Cs4Br3I (space group Cmmm, #65) was studied in LC-ωPBE, where its V/N equals 51.6 Å^3/atom.